First-principles data

Formula & Space group & System & Method & Result \\
\hline
LaLuCo2Si2 & Imma & - & r²SCAN & average volume per atom 18.5 Å³/atom \\
Zn₃InAlSeS₅ & R3 & - & HSE & computed energy band gap 2.83 eV \\
Cd₄TaNbN₆ & C2 & - & GGA-PBEsol & average volume per atom 14.6 Å³/atom \\
BaBe₂N₂ & I4/mcm & - & PET-OMAD-S (machine-learned potential) & elastic stiffness c44 41.03 GPa; ν_H 0.235; speed of sound (longitudinal, polycrystalline) 6.341 km/s; polycrystalline transverse sound velocity 3.730 km/s; Debye temperature from elastic constants 520.3 K \\
BeHg₂O₃ & Imm2 & - & HSE & computed minimum direct band gap 0.493 eV \\
Fe₃GaSi₂ & P6/mmm & (0001) in-plane biaxial strain of -0.8% & AM05 & computed energy band gap 0.00 eV \\
Cs₂CaO₂ & P-3m1 & - & HSE & computed energy band gap 2.37 eV \\
Sb4Se4BrCl3 & P3m1 & -2.4% uniaxial strain along [1-100] & r²SCAN0 & computed energy band gap 2.26 eV \\